- Mn2P5O15 (space group P2/c): HSE06 hybrid DFT theoretical VBM–CBM gap 0.10 eV
- NbZr2Mg3N6 (space group C2/m): r2SCAN meta-GGA bare plasma frequency ω_pl 3.09 eV, rms electron group velocity at E_F 4.87 ×10⁵ m/s, electrical resistivity times electron MFP 26.1 ×10⁻¹⁶ Ω m², minimum plasma energy ħω_p 2.25 eV, ħω_p (max) 3.95 eV, product of bulk resistivity and mean free path (ρ_0λ) along the optimal axis 16.8 ×10⁻¹⁶ Ω m²
- InCoLa (space group C2/m): r2SCAN meta-GGA formation energy -0.33 eV atom⁻¹
- SnNi21B20 (space group Pm-3m), recoil-free γ-ray resonance absorption by tin-119: r2SCAN meta-GGA isomeric shift of Sn referred to CaSnO3 or SnO2 2.69 mm/s, quadrupole splitting ΔE_Q of Sn 0.00 mm/s